[r²SCAN+rVV10] CuGaTe₂ (copper gallium telluride) (Pna2₁, No. 33), (210) facet: surface energy = 0.5 J m-2
[r²SCAN] NiCuZn2 (Fm-3m), (110) surface, no spin: surface energy = 1.5 J m-2
[r²SCAN] ScTa₃N₄(011̄2) surface (P3̄m1, No. 164): surface energy = 1.8 J m-2
[r²SCAN] Ba₂Gd₅Sb₃Te₄(011̄8) surface (R3̄m, No. 166): surface energy = 0.6 J m-2
[r²SCAN+rVV10] Ba2SnSe3F2 (Pnma), (111) surface: surface energy = 0.6 J m-2
[r²SCAN] RbKTa₂Te₂O₁₂(0001) surface (P312, No. 149) (remark: may be polar): surface energy = 0.8 J m-2
[r²SCAN+rVV10] SiBCP (R3m), (01-15) surface (remark: may be polar): surface energy = 2.7 J m-2
[r²SCAN+rVV10] Rb₃YF₆(111) surface (Ia3̄, No. 206): surface energy = 0.3 J m-2
[r²SCAN] NaBiSe₂(101) surface (P4₁2₁2, No. 92): surface energy = 0.2 J m-2
[r²SCAN] ZnGeN₂ (zinc germanium nitride) (Pca2₁, No. 29), (101) facet (remark: may be polar): surface energy = 2.3 J m-2
[r²SCAN] BiCuBr4 (P4122), (110) surface: surface energy = 0.1 J m-2
[r²SCAN] ordered Sr₀.₅Ca₀.₅Ni₂(100) surface (F4̄3m, No. 216): surface energy = 1.0 J m-2